First-principles data

InIrPdSc (I$\bar{4}$m2)
functional: LDA (VWN)
density of states within about 0.2 eV of the Fermi level: 0.448 states/eV per atom
mean Fermi velocity: 5.382 10⁵ m/s

Al$_{3}$CoGe$_{2}$Sc$_{3}$ (P$\bar{6}$2m), under biaxial strain of +1.5% in the (10$\bar{1}$0) plane, other dimensions fixed
functional: SCAN+rVV10
density of states within about 0.2 eV of the Fermi level: 0.293 states/eV per atom
energy relative to the unstrained cell: 5.243 meV/atom
mean in-plane stress, positive in tension: 3.815 GPa

AlB2-type hafnium diboride (P6/mmm)
functional: rMS-RPBEl
density of states within about 0.2 eV of the Fermi level: 0.097 states/eV per atom

SrCdIn2Sn (I4mm)
functional: DFT (LDA)
density of states within about 0.2 eV of the Fermi level: 0.289 states/eV per atom

AuCu$_{2}$Zn (I4/mmm)
functional: DFT-PBEsol
density of states within about 0.2 eV of the Fermi level: 0.286 states/eV per atom
mean Fermi velocity: 11.55 10⁵ m/s
shear modulus (Hill average): 38.26 GPa
Young's modulus (Hill average): 106.0 GPa
elastic constant C11: 180.3 GPa
elastic constant C12: 144.8 GPa

BGaNSb (P3m1), biaxially strained by +1.2% in the (0001) plane
functional: HISS
density of states within about 0.2 eV of the Fermi level: 0.081 states/eV per atom

SeSn$_{2}$ (P6$_{3}$/mmc)
functional: optB88-vdW
density of states within about 0.2 eV of the Fermi level: 0.450 states/eV per atom

RhSn2 (Fm-3m)
functional: vdW-DF2
density of states within about 0.2 eV of the Fermi level: 0.511 states/eV per atom
mean Fermi velocity: 7.036 10⁵ m/s
shear modulus (Hill average): 20.01 GPa
Young's modulus (Hill average): 54.56 GPa
elastic constant C11: 100.3 GPa
elastic constant C12: 49.81 GPa

Co$_{3}$InN (Pm$\bar{3}$m)
functional: AM05+U
density of states within about 0.2 eV of the Fermi level: 0.732 states/eV per atom
spin polarisation near the Fermi level: -30.02 %
largest spin moment on one atom: 0.792 μB

InMg$_{2}$N (P6$_{3}$/mmc)
functional: hybrid DFT (HSE06)
density of states within about 0.2 eV of the Fermi level: 0.188 states/eV per atom

BiHfNi (F$\bar{4}$3m), biaxially strained by +1.5% in the (110) plane
functional: SCAN
density of states within about 0.2 eV of the Fermi level: 0.582 states/eV per atom
mean Fermi velocity: 4.881 10⁵ m/s

CdGa$_{2}$Hf (P4/mmm)
functional: DFT (r2SCAN)
density of states within about 0.2 eV of the Fermi level: 0.299 states/eV per atom
mean Fermi velocity: 8.159 10⁵ m/s

GeNi$_{2}$Y (P6$_{3}$/mmc)
functional: LAK
density of states within about 0.2 eV of the Fermi level: 0.593 states/eV per atom

HfZn$_{3}$ (Pm$\bar{3}$m), lattice parameters set to NbZn$_{3}$ values
functional: DFT-PBEsol
density of states within about 0.2 eV of the Fermi level: 0.559 states/eV per atom
mean Fermi velocity: 5.044 10⁵ m/s
shear modulus (Hill average): 64.56 GPa
Young's modulus (Hill average): 171.0 GPa
elastic constant C11: 203.2 GPa
elastic constant C12: 141.7 GPa

CTiZr (C2/m)
functional: DFT (r2SCAN)
density of states within about 0.2 eV of the Fermi level: 0.638 states/eV per atom
Drude plasma energy (mean over directions): 3.394 eV
resistivity times mean free path, ρλ (mean over directions): 14.71 10⁻¹⁶ Ω m²

In$_{2}$La$_{3}$Zn (P4/mmm), biaxially strained by +2.25% in the (001) plane
functional: WC
density of states within about 0.2 eV of the Fermi level: 0.889 states/eV per atom
energy relative to the unstrained cell: 4.981 meV/atom
mean in-plane stress, positive in tension: 1.180 GPa